Simulation summary

| formula | space group | theory | result |
|---|---|---|---|
| BiCl3 | #12 | PBE+D3(BJ) | minimum optical phonon frequency ω_min at the Γ point (imaginary modes negative) 29.11 cm⁻¹; ε_∞ (isotropic average) 3.915; n_∞ (orientational average) 1.978 |
| Hg5Zn3S4Se4 | #8 | r²SCAN | average volume per atom 25.2 Å³ per atom |
| Pb2GeSn | P3m1 | revPBE | density of states N(E) averaged over approximately E_F ± 0.2 eV 0.226 states/eV per atom |
| Pb2ZrTiO6 | #99 | PBE | lattice constant a 5.672 Å; c lattice constant 4.433 Å; crystallographic density D_x 7.561 g/cm³; average distance from each atom to its closest neighbor 2.047 Å |